PBEsol on rescaled r²SCAN geometries run on MoSi₂ in I4/mmm, freestanding 1.17 nm thick membrane with (001) surface orientation, made, 9 atomic planes, both surfaces ending in Si 1.29 Å above the adjacent Mo plane as cut, ordered O overlayer adsorbed on the upper surface at a coverage of 9.7 atoms nm⁻² (remark: this method missed its lab check on elements' work functions; partly reconstructed from the ideal cut) finished: work function Φ averaged over both faces = 4.73 eV
r²SCAN+rVV10//PBE0-D3(BJ) run on the gas-phase reaction Rh(hfac)(CO)2 → Rh(hfac)(CO) + CO, hfac: hexafluoroacetylacetonate (remark: not checked against measurements) finished: 298 K enthalpy of reaction = 244.8 kJ mol⁻¹
PW6B95-D3(BJ)//ωB97X-D3(BJ) run on vapor-phase oxidative addition (OA) step Co(CO)₂(NO) + HCl → CoHCl(CO)₂(NO) (remark: the same calculation in ωB97M-V missed its lab check on transition metals' reaction enthalpies; spin-contaminated; the path may end in a higher isomer of the product) finished: H(products) − H(reactants) at 298 K = -11.4 kJ mol⁻¹
HSE06 run on monoclinic ZrO₂ in P2₁/c, Zr-site Au finished: d_min(Au–O), q = -3 = 1.98 Å, off-center distance of the Au dopant, charge state -3 = 1.22 Å
scalar-relativistic ωB97M-V run on an isolated pair of neutral C and Tc atoms, lowest electronic state found, relative to the separate atoms (remark: not checked against measurements) finished: pair potential V(r) at r = 1 Å = 27.67 eV, pair potential V(r) at r = 1.1 Å = 12.45 eV, pair potential V(r) at r = 1.2 Å = 3.702 eV, pair potential V(r) at r = 1.3 Å = -1.256 eV, pair potential V(r) at r = 1.4 Å = -3.914 eV
PBEsol run on H at the Σ9 (114)[1-10] symmetric tilt grain boundary in fcc Rh, one solute atom per 1.23 nm² (remark: only its sign in r2SCAN was checked against measurements; the fracture surfaces are metastable) finished: solute-induced change in the work of separation per solute atom in the Rice-Wang model, lowest-energy site on either fracture surface (negative = embrittling) = -0.65 eV
r2SCAN run on amorphous oxide with a metal composition of In:Ga:Zn = 1:3:2, Ga atom (bonded to 4 O; 3.63 Å from the defect) at an O vacancy (charge 0; the missing O was bonded to 1 In, 1 Ga and 2 Zn; nearest metals Ga at 1.4 Å, Zn at 1.4 Å, In at 2.5 Å, Zn at 2.7 Å and Zn at 3.4 Å) (remark: such values missed their lab check; a learned potential made the glass; the sign means little, as η is near 1) finished: ⁷¹Ga C_Q = 12.9 MHz, η (EFG) = 0.98
r²SCAN+rVV10 run on free-standing monolayer h-BN hosting In at one B site beside one missing N atom (remark: depends on the cell's size; not checked against measurements) finished: formation energy when neutral (from solid In, α-B and N2 gas) = 9.62 eV
PBEsol run on Mo₂N in I4₁/amd, randomly distributed H_N substitutional defects, defect-to-lattice-site ratio 12.0:100, corresponding to 36% of the nitrogen positions (remark: the perfect host distorts too; even the perfect host changes shape in PBEsol, so it may not keep this structure) finished: density ρ = 9.72 g/cm^3, volumetric strain with respect to the ideal crystal with an equal number of sites (error bar of at least 0.5 percentage points) = -3.6 %
HSE06 + transition-state theory with r²SCAN prefactors run on O vacancy in amorphous In–Ga–Zn–O with a cation ratio In:Ga:Zn of 2:1:3, realization no. 2 of the 162-atom cell (remark: a learned potential made the glass; not checked against measurements; corrected for the glass's own relaxation) finished: effective activation energy of defect diffusion, charge state +2, 100 to 400 °C = 0.90 eV, Arrhenius pre-exponential of the diffusivity as log10(D0 in cm²/s), q = +2, T = 100–400 °C = -0.5
HISS run on O-vacancy defect near the interface of an amorphous HfO₂ film on amorphous InGaZnO₄, 0.5 Å into the amorphous InGaZnO4 from interface 2, total charge +2, reaction: H in the O vacancy + H on a nearby anion → the vacancy + H2 (remark: one path at one site in one model; the reactants have a lower arrangement; not checked against measurements) finished: forward energy barrier = 0.70 eV, energy of reaction (final minus initial state) = 0.42 eV
r²SCAN+rVV10 run on hydrogenated amorphous silicon carbon nitride (SiCN:H) with 21 at.% H (model composition Si₄₆N₃₂C₂₆H₂₈), reaction Si-H + HF → Si-F + H2 of one molecule with one Si-H bond, at one 1.49 Å bond picked for a low transition state, with the attacked Si bonded to 1 H, 1 N and 2 C, and the leaving H to 1 Si, with the molecule beside it, before it reacts (remark: the glass is a bond-switching model; other bonds change too) finished: Si–H distance (attacked atom to leaving atom) = 1.62 Å, interatomic distance from the attacked Si center to the F of the reacting molecule = 3.44 Å, interatomic distance between the reacting molecule's F and the migrating H = 1.01 Å, r(H···H) between the transferring and leaving atoms = 1.19 Å